DFT results

| Crystal | Symmetry | System | Theory | Remark | Result |
|---|---|---|---|---|---|
| tetragonal PbTiO3 | P4mm | interstitial Mg, with the pure elements as reservoirs | rev-vdW-DF2 with HSE06 band edges | a lower state may be missing; not checked against measurements | formation energy with Fermi level in mid gap -1.08 eV; most stable charge with Fermi level in mid gap 2 e |
| α-stannous oxide | #129 | tin-site barium, with the pure elements as reservoirs | rev-vdW-DF2 with HSE06 band edges | an unsure finite-size correction; not converged with the cell's size; not checked against measurements | formation energy with Fermi level in mid gap -2.46 eV; most stable charge with Fermi level in mid gap 0.00 e |
| 4H-silicon carbide | #186 | carbon-site scandium, on the 2b site with 4 Si neighbours at a mean 1.88 Å, with the pure elements as reservoirs | r2SCAN with HSE06 band edges | not converged with the cell's size; not checked against measurements | formation energy with Fermi level in mid gap 7.45 eV; most stable charge with Fermi level in mid gap 1 e |
| zinc-blende GeSi | F-43m | interstitial Cu, with the pure elements as reservoirs | HSE06 | a lower state may be missing; not checked against measurements | formation energy with Fermi level in mid gap 1.56 eV; most stable charge with Fermi level in mid gap 1 e; formation energy with Fermi level at valence band top (charge +1) 1.02 eV; formation energy with Fermi level at valence band top (charge 0) 1.93 eV |
| zinc orthostannate (Zn₂SnO₄) | #91 | zinc-site silicon, on the 4c site with 4 O neighbours at a mean 1.99 Å, with the pure elements as reservoirs | r2SCAN with HSE06 band edges | not checked against measurements | formation energy with Fermi level in mid gap -4.22 eV; most stable charge with Fermi level in mid gap 2 e |
| 3R-MoS2 | R3m | O on S's site, on the 3a site with 3 Mo neighbours at a mean 2.40 Å, with the pure elements as reservoirs | rev-vdW-DF2 with HSE06 band edges | not checked against measurements | formation energy with Fermi level in mid gap -1.21 eV; most stable charge with Fermi level in mid gap 0.00 e |
| cubic zinc(II) selenide | - | chromium interstitial, with the pure elements as reservoirs | r2SCAN with HSE06 band edges | a lower state may be missing; not checked against measurements | formation energy with Fermi level in mid gap 1.69 eV; most stable charge with Fermi level in mid gap 1 e |
| zinc-blende GaP | F-43m | interstitial F, with the pure elements as reservoirs | HSE06 | a lower state may be missing; not checked against measurements | formation energy with Fermi level in mid gap -1.74 eV; most stable charge with Fermi level in mid gap -1 e; formation energy with Fermi level at valence band top (charge +1) -1.77 eV; formation energy with Fermi level at valence band top (charge -1) -0.61 eV |
| c-indium(III) oxide | - | indium-site lanthanum, on the 24d site with 6 O neighbours at a mean 2.19 Å, with the pure elements as reservoirs | HSE06 | a hybrid suits this metal reservoir poorly; not checked against measurements | formation energy with Fermi level in mid gap -3.86 eV; most stable charge with Fermi level in mid gap 0.00 e; formation energy with Fermi level at valence band top (charge +2) -4.59 eV; formation energy with Fermi level at valence band top (charge 0) -3.86 eV |
| B3 aluminium phosphide | - | cobalt interstitial, with the pure elements as reservoirs | HSE06 | a lower state may be missing; a hybrid suits this metal reservoir poorly; not checked against measurements | formation energy with Fermi level in mid gap 0.62 eV; most stable charge with Fermi level in mid gap 1 e; formation energy with Fermi level at valence band top (charge +2) -0.57 eV; formation energy with Fermi level at valence band top (charge +1) -0.53 eV; formation energy with Fermi level at valence band top (charge 0) 1.62 eV |
| B1 magnesia | - | magnesium-site chromium, with the pure elements as reservoirs | r2SCAN with HSE06 band edges | not checked against measurements | formation energy with Fermi level in mid gap 1.44 eV; most stable charge with Fermi level in mid gap 1 e |
| Al3 N4 Y1 | #8 | aluminum-site copper, an ordered alloy, on the 2a site with 4 N neighbours at a mean 1.96 Å, with the pure elements as reservoirs | HSE06 | not checked against measurements | formation energy with Fermi level in mid gap 4.53 eV; most stable charge with Fermi level in mid gap -1 e; formation energy with Fermi level at valence band top (charge +4) 2.96 eV; formation energy with Fermi level at valence band top (charge +3) 3.20 eV; formation energy with Fermi level at valence band top (charge -1) 6.40 eV; formation energy with Fermi level at valence band top (charge -2) 8.61 eV |
| cubic aluminum arsenide | - | aluminum-site beryllium, with the pure elements as reservoirs | HSE06 | not checked against measurements | formation energy with Fermi level in mid gap 0.94 eV; most stable charge with Fermi level in mid gap -1 e; formation energy with Fermi level at valence band top (charge -1) 1.98 eV |
| HfZrO4 | P21 | La on Zr's site, an ordered alloy, with the pure elements as reservoirs | r2SCAN with HSE06 band edges | not checked against measurements | formation energy with Fermi level in mid gap 1.71 eV; most stable charge with Fermi level in mid gap -1 e |
| zinc-blende indium(III) phosphide | - | indium-site rhenium, with the pure elements as reservoirs | r2SCAN+rVV10 with HSE06 band edges | not checked against measurements | formation energy with Fermi level in mid gap 2.40 eV; most stable charge with Fermi level in mid gap 0.00 e |
| 2H-molybdenum ditelluride | #194 | boron interstitial, with the pure elements as reservoirs | HSE06 | a lower state may be missing; not checked against measurements | formation energy with Fermi level in mid gap 1.20 eV; most stable charge with Fermi level in mid gap 0.00 e; formation energy with Fermi level at valence band top (charge +1) 0.65 eV; formation energy with Fermi level at valence band top (charge 0) 1.20 eV; formation energy with Fermi level at valence band top (charge -1) 1.94 eV |